Formula & Space group & Case & Functional & Result \\
\hline
MgCd$_{3}$S$_{2}$Se$_{2}$ & R3m & on the lattice of MgPb3S2Se2 & r2SCAN+SOC & calculated direct gap E$_{g}$,dir 0.852 eV \\
RbCdLaF6 & P312 & - & r²SCAN & density 3.940 g/cm³; avg. NN distance r$_{NN}$ 2.323 Å; unit-cell edge length a 6.244 Å; mean bond length between the La site and its 6 nearest neighbours 2.337 Å \\